DFT results

Q: What does DFT-r2SCAN give for UFe3B2 (space group P6/mmm)?
A: The phonon cutoff frequency is 667 cm-1, the average phonon frequency is 303 cm-1, the equivalent Debye temperature for the first phonon frequency moment is 581 K, the largest gap in the phonon spectrum is 33 cm-1, the zero-point energy is 56.4 meV atom⁻¹ and the isochoric specific heat capacity (298 K) is 0.285 kJ/(kg K).

Task: estimate the DFT-r2SCAN result for ScAsO3 (space group R3m).
Answer: phonon cutoff frequency 790 cm-1, frequency of the highest longitudinal optical (LO) mode at the Γ point 765 cm-1, average phonon frequency 360 cm-1, equivalent Debye temperature for the first phonon frequency moment 690 K, largest gap in the phonon spectrum 60 cm-1 and zero-point energy 66.9 meV atom⁻¹

Task: estimate the DFT-r2SCAN result for W2Co21B6 (space group Fm-3m).
Answer: phonon cutoff frequency 594 cm-1, average phonon frequency 289 cm-1, equivalent Debye temperature for the first phonon frequency moment 554 K, largest gap in the phonon spectrum 154 cm-1, zero-point energy 53.8 meV atom⁻¹ and isochoric specific heat capacity (298 K) 0.362 kJ/(kg K)

Task: estimate the DFT-r2SCAN result for orthorhombic ZnGeN2 (space group Pna21).
Answer: phonon cutoff frequency 822 cm-1, frequency of the highest longitudinal optical (LO) mode at the Γ point 822 cm-1, average phonon frequency 415 cm-1, equivalent Debye temperature for the first phonon frequency moment 797 K, largest gap in the phonon spectrum 115 cm-1 and zero-point energy 77.2 meV atom⁻¹

Q: What does DFT-r2SCAN give for SrAg2GeS4 (space group I222)?
A: The phonon cutoff frequency is 408 cm-1, the frequency of the highest longitudinal optical (LO) mode at the Γ point is 408 cm-1, the average phonon frequency is 171 cm-1, the equivalent Debye temperature for the first phonon frequency moment is 328 K, the largest gap in the phonon spectrum is 76 cm-1 and the zero-point energy is 31.8 meV atom⁻¹.

Q: What does r²SCAN+U give for Sr2CoHfO6 (space group P4/mmm) (remark: has imaginary modes; may be too low, without LO-TO splitting)?
A: The phonon cutoff frequency is 912 cm-1.

Task: estimate the DFT-r2SCAN result for Na4TlIn3O8 (space group R-3m).
Answer: phonon cutoff frequency 530 cm-1, frequency of the highest longitudinal optical (LO) mode at the Γ point 530 cm-1, average phonon frequency 281 cm-1, equivalent Debye temperature for the first phonon frequency moment 539 K, largest gap in the phonon spectrum 0 cm-1 and zero-point energy 52.3 meV atom⁻¹

Q: What does r²SCAN+rVV10 give for CuIn2AsTe2 (space group I-4m2) (remark: may be too low, without LO-TO splitting)?
A: The phonon cutoff frequency is 222 cm-1.